Within r2SCAN+rVV10, the reaction Br* + H* → HBr(g) (recombinative desorption) at two neighbouring top atoms (Si-Br and Si-H) on (111)-oriented Si with an otherwise H-saturated surface (1.15 nm² supercell) is found to have a zero-point contribution to the reaction energy, products at infinite separation of -0.08 eV.
The etch step F2(g) → 2 F (together on its neighbour Si), with the surface's Si-Si and Si-Ge parted, and Si-Ge formed (the first reaction of F2 near the Si-Si back bond of (*Ge)(*GeH)(*Si)SiH) on H-covered Si0.5Ge0.5(100) surface (2×1, 1 H on each dimer atom) (near the site: one Si that starts bonded to Si at 2.36, Si at 2.36, Si at 2.39 and Ge at 2.41 Å, 1.22 nm² cell) was studied in r2SCAN+rVV10 (remark: one random arrangement of the alloy), where its zero-point term in the energy of reaction, referenced to the separated reactants equals 0.06 eV.